First-principles data

PET-OMat-S (machine-learned potential) run on MgZn2Se2Te (Imm2) finished: energy of formation = -0.8 eV per atom
r²SCAN run on Sn5Ge4Pb3 (Cm) finished: energy of formation = 0.2 eV per atom